DFT results

formula & space group & system & functional & work function [eV] \\
\hline
MoReS2Te2 & Imm2 & (110) surface, 5.1 Å film & DFT-PBE & 4.62 \\